Calculated properties

Task: estimate the r2SCAN result for a gadolinium dopant on a boron site (GdB) in zincblende boron monophosphide (F-43m).
Answer: number of unpaired electrons outside 4f shells in charge state +1 1 and number of unpaired electrons outside 4f shells in charge state 0 0.0